DFT results

the reaction Ti(N(CH3)2)N* → Ti(N(CH3)2)* + N* on N/Ti-terminated TiN(100) | harmonic transition-state theory on RPBE//rev-vdW-DF2 | log10(kf/s⁻¹) at 200 °C: -21.6 | log10(kf/s⁻¹) at 300 °C: -15.4 | log10(kf/s⁻¹) at 400 °C: -11.1 | log10 of the reverse reaction rate per site in s⁻¹ at unit coverages and 300 °C: 11.2